Computed values

crystal	symmetry	system	functional	result	lab value
ditantalum silicide (Ta2Si)	I4/mcm, no. 140	neutral Si-on-Ta antisite defect (SiTa), in the silicon-rich limit, using a cell of 24 atoms	GGA-PBE	formation energy 1.24 eV	-
In3SSe2	Cm, no. 8	-	rev-vdW-DF2	electron effective mass 0.08 m0	-
CoNiSi (cobalt nickel silicide)	F-43m, no. 216	Bi dopant on a Si site (BiSi), 1 out of 8	GGA-PBEsol	substitutional energy 1.98 eV	-
potassium chloride (KCl)	-	(001) facet, t_film = 9.4 Å	HSE06	theoretical E_g 6.19 eV	bulk KCl (rocksalt, Fm-3m): band gap 8.4 eV